DFT results

| compound | system | method | remark | Hf 4f XPS binding energy shift from the pristine host (initial-state approximation, one atom 3.1 Å away from the defect center) [eV] | Hf 4f XPS binding energy shift from the pristine host (initial-state approximation, one atom 3.2 Å away from the defect center) [eV] | Hf 4f XPS binding energy shift from the pristine host (initial-state approximation, one atom 3.3 Å away from the defect center) [eV] |
|---|---|---|---|---|---|---|
| monoclinic hafnium oxide | S_O-Sn_Hf, q = 0, 3-fold coordinated O site, host O–Hf bond lengths 2.04–2.14 Å | r²SCAN | such values missed their lab check, which had only other elements; the frozen core may make Hf's shifts 10 to 20% too large | -0.07 | 0.00 | 0.02 |